RPBE predicts that Nb at the Σ19 (116)[1-10] symmetric tilt grain boundary in bcc Mo (one solute atom per 0.61 nm²) (remark: only its sign in r2SCAN was checked against measurements) has a Rice-Wang embrittlement energy per solute atom, signed negative for embrittlers and positive for cohesion enhancers, solute at its lowest-energy site on either fracture surface of 0.27 eV.
RPBE gives O at the fcc Cu Σ27(115)[1-10] symmetric tilt grain boundary (solute concentration at the boundary of 1 atom/1.00 nm²) (remark: only its sign in r2SCAN was checked against measurements) a Rice-Wang embrittlement energy per solute atom, signed negative for embrittlers and positive for cohesion enhancers, solute at its lowest-energy site on either fracture surface of -1.41 eV.